{"compound": "InGaZnO4 quenched into the amorphous state at 270 K ps⁻¹", "system": "O atom (bonded to 1 In, 1 Ga and 1 Zn at 1.80 to 2.13 Å), defect-free quenched configuration #6", "method": "LAK on r2SCAN geometries", "remark": "such values missed their lab check; a learned potential made the glass", "C_Q(¹⁷O) [MHz]": 4.09}